DFT results

- monoclinic C$_{14}$H$_{10}$Br$_2$CoN$_2$S$_2$ in P2/c, #13: r²SCAN+rVV10 field gradient Vzz (N) -4.72 ×10²¹ V/m², field gradient's asymmetry (N) 0.39, quadrupole coupling size (N) 2.33 MHz, highest NQR line (N) 1.98 MHz, field gradient Vzz (Co) 6.86 ×10²¹ V/m², field gradient's asymmetry (Co) 0.51
- monoclinic Bi$_2$SbS$_4$Br in C2/m, #12: r²SCAN+rVV10 field gradient Vzz (Bi) 18.1 ×10²¹ V/m², field gradient's asymmetry (Bi) 0.82, quadrupole coupling size (Bi) 185 MHz, highest NQR line (Bi) 29.1 MHz, field gradient Vzz (Sb) 1.00 ×10²¹ V/m², field gradient's asymmetry (Sb) 0.98
- calcite (CaCO$_3$): r²SCAN field gradient Vzz (O) 12.2 ×10²¹ V/m², field gradient's asymmetry (O) 0.95, quadrupole coupling size (O) 7.55 MHz, highest NQR line (O) 2.02 MHz
- Ta2VRh5 in Pbam: r²SCAN field gradient Vzz (Ta) -2.63 ×10²¹ V/m², field gradient's asymmetry (Ta) 0.15, quadrupole coupling size (Ta) 202 MHz, highest NQR line (Ta) 43.1 MHz, field gradient Vzz (V) 3.07 ×10²¹ V/m², field gradient's asymmetry (V) 0.31
- Zr4CO in Pnc2: r²SCAN field gradient Vzz (C) -0.61 ×10²¹ V/m², field gradient's asymmetry (C) 1, field gradient Vzz (O) 0.35 ×10²¹ V/m², field gradient's asymmetry (O) 0.83, quadrupole coupling size (O) 0.216 MHz, highest NQR line (O) 0.059 MHz
- tetragonal TaNb$_4$Cu$_4$Si$_4$ in I4/m, #87: r²SCAN field gradient Vzz (Ta) 6.07 ×10²¹ V/m², field gradient's asymmetry (Ta) 0.00, quadrupole coupling size (Ta) 465 MHz, highest NQR line (Ta) 99.7 MHz, field gradient Vzz (Nb) -4.19 ×10²¹ V/m², field gradient's asymmetry (Nb) 0.34
- K7O2ICl2 in I4/mmm: r²SCAN+rVV10 field gradient Vzz (O) 0.74 ×10²¹ V/m², field gradient's asymmetry (O) 0.00, quadrupole coupling size (O) 0.457 MHz, highest NQR line (O) 0.137 MHz, field gradient Vzz (I) -0.82 ×10²¹ V/m², field gradient's asymmetry (I) 0.00
- tetragonal Li$_2$CuF$_4$ in P4$_1$22, #91: r²SCAN+U field gradient Vzz (Cu) -24.1 ×10²¹ V/m², field gradient's asymmetry (Cu) 0.05, quadrupole coupling size (Cu) 128 MHz, highest NQR line (Cu) 64.0 MHz
- MnScInS4 in Imma: r²SCAN field gradient Vzz (Mn) 1.53 ×10²¹ V/m², field gradient's asymmetry (Mn) 0.24, quadrupole coupling size (Mn) 12.2 MHz, highest NQR line (Mn) 3.62 MHz, field gradient Vzz (Sc) -0.58 ×10²¹ V/m², field gradient's asymmetry (Sc) 0.53
- Au3NbTe2Se2 in Cmm2: r²SCAN+rVV10 field gradient Vzz (Nb) 2.06 ×10²¹ V/m², field gradient's asymmetry (Nb) 0.53, quadrupole coupling size (Nb) 15.9 MHz, highest NQR line (Nb) 2.59 MHz, field gradient Vzz (Te) -10.3 ×10²¹ V/m², field gradient's asymmetry (Te) 0.03
- triclinic GaH$_4$Br in P1, #1: r²SCAN+rVV10 field gradient Vzz (Ga) 6.00 ×10²¹ V/m², field gradient's asymmetry (Ga) 0.55, quadrupole coupling size (Ga) 24.8 MHz, highest NQR line (Ga) 13.0 MHz, field gradient Vzz (Br) -8.94 ×10²¹ V/m², field gradient's asymmetry (Br) 0.12
- Sr2CuIrO6 in I4/m: r²SCAN+U field gradient Vzz (Sr) -4.35 ×10²¹ V/m², field gradient's asymmetry (Sr) 0.04, quadrupole coupling size (Sr) 32.1 MHz, highest NQR line (Sr) 5.35 MHz, field gradient Vzz (Cu) -18.7 ×10²¹ V/m², field gradient's asymmetry (Cu) 0.00
- orthorhombic La$_2$AgMnSe$_5$ in Cmcm, #63: r²SCAN field gradient Vzz (Mn) 1.98 ×10²¹ V/m², field gradient's asymmetry (Mn) 0.87, quadrupole coupling size (Mn) 15.8 MHz, highest NQR line (Mn) 4.27 MHz
- rhombohedral Ca$_2$LaNi$_8$Pt in R$\bar{3}$m, #166: r²SCAN field gradient Vzz (Ca) 0.88 ×10²¹ V/m², field gradient's asymmetry (Ca) 0.00, quadrupole coupling size (Ca) 0.864 MHz, highest NQR line (Ca) 0.185 MHz, field gradient Vzz (La) 9.11 ×10²¹ V/m², field gradient's asymmetry (La) 0.00
- orthorhombic SrZnP in Pnma, #62: r²SCAN field gradient Vzz (Sr) 2.78 ×10²¹ V/m², field gradient's asymmetry (Sr) 0.17, quadrupole coupling size (Sr) 20.5 MHz, highest NQR line (Sr) 3.41 MHz, field gradient Vzz (Zn) 5.28 ×10²¹ V/m², field gradient's asymmetry (Zn) 0.55
- monoclinic C$_2$HO$_2$Br$_3$ in C2/c, #15: r²SCAN+rVV10 field gradient Vzz (H) 2.53 ×10²¹ V/m², field gradient's asymmetry (H) 0.14, quadrupole coupling size (H) 0.175 MHz, highest NQR line (H) 0.137 MHz
- monoclinic Sc$_6$AsP$_3$ in P2$_1$/m, #11: r²SCAN field gradient Vzz (As) -4.85 ×10²¹ V/m², field gradient's asymmetry (As) 0.96, quadrupole coupling size (As) 36.5 MHz, highest NQR line (As) 20.8 MHz
- hexagonal SrFe$_2$Rh$_3$ in P6/mmm, #191: r²SCAN field gradient Vzz (Sr) 3.97 ×10²¹ V/m², field gradient's asymmetry (Sr) 0.00, quadrupole coupling size (Sr) 29.3 MHz, highest NQR line (Sr) 4.88 MHz, field gradient Vzz (Fe) -5.06 ×10²¹ V/m², field gradient's asymmetry (Fe) 0.00
- triclinic Sc$_{13}$Al$_2$ in P$\bar{1}$, #2: r²SCAN field gradient Vzz (Al) -0.81 ×10²¹ V/m², field gradient's asymmetry (Al) 0.30, quadrupole coupling size (Al) 2.87 MHz, highest NQR line (Al) 0.846 MHz
- monoclinic PbZnInCl$_5$ in C2/c, #15: r²SCAN+rVV10 field gradient Vzz (Pb) -16.1 ×10²¹ V/m², field gradient's asymmetry (Pb) 0.23, field gradient Vzz (Zn) -1.33 ×10²¹ V/m², field gradient's asymmetry (Zn) 0.60, quadrupole coupling size (Zn) 3.91 MHz, highest NQR line (Zn) 1.11 MHz
- rhombohedral CaMg$_2$Cu$_2$Si$_2$ in R$\bar{3}$m, #166: r²SCAN field gradient Vzz (Ca) -0.47 ×10²¹ V/m², field gradient's asymmetry (Ca) 0.00, quadrupole coupling size (Ca) 0.463 MHz, highest NQR line (Ca) 0.099 MHz, field gradient Vzz (Mg) 0.57 ×10²¹ V/m², field gradient's asymmetry (Mg) 0.00
- monoclinic K$_2$SrCu$_2$Cl$_6$ in C2/m, #12: r²SCAN+rVV10 field gradient Vzz (K) -0.73 ×10²¹ V/m², field gradient's asymmetry (K) 0.54, quadrupole coupling size (K) 1.07 MHz, highest NQR line (K) 0.560 MHz, field gradient Vzz (Sr) -3.21 ×10²¹ V/m², field gradient's asymmetry (Sr) 0.24
- tetragonal CH$_3$NdO$_7$S in P4$_1$, #76: r²SCAN+rVV10 field gradient Vzz (C) 4.49 ×10²¹ V/m², field gradient's asymmetry (C) 0.56, field gradient Vzz (S) 0.85 ×10²¹ V/m², field gradient's asymmetry (S) 0.68, quadrupole coupling size (S) 1.43 MHz, highest NQR line (S) 0.766 MHz
- rhombohedral Ba$_4$Pd$_3$ThO$_{12}$ in R$\bar{3}$m, #166: r²SCAN field gradient Vzz (Th) -12.2 ×10²¹ V/m², field gradient's asymmetry (Th) 0.00, quadrupole coupling size (Th) 915 MHz, highest NQR line (Th) 274 MHz